## orthorhombic lithium magnesium nitride
DFT (r2SCAN) results
enthalpy of formation: -0.78 eV atom⁻¹

## FeCo2Al8 intermetallic (No. 71)
DFT (r2SCAN) results
largest site-resolved magnetic moment: 1.73 μ_B
magnetization: 0.00 T
absolute spin polarisation at the Fermi level: 0.00 %
magnetic energy difference ΔE = E_other − E_FM (lowest-energy other order): -69 meV per magnetic atom